At the PBEsol level, FeNiCo₆Al₄ (space group Pmmm) (1/1 superlattice) shows a mean separation ⟨d⟩ between nickel and its 8 closest neighbors of 2.411 Å.